Calculated properties

## PtNi3Ge4 in Pm, biaxially strained by +1.5% in the (001) plane
vdW-DF-cx results
density of states at the Fermi level: 0.328 states/eV per atom

## h-BN
HSE03 results
calculated band gap: 4.6 eV
lab value: band gap 6.0 eV (hexagonal, direct)

## TiVO4 in P-42_1m, -3% uniaxial strain parallel to [001]
GGA-PBEsol results
volume: 10 Å³/atom

## Y4GaN5 in R-3m
GGA-PBEsol results
hole mass (harmonic mean over directions): 0.497 m_e